Computed values

With DFT-LDA, we obtain for Zr2O (P42/mnm) a theoretical band gap of 0.00 eV.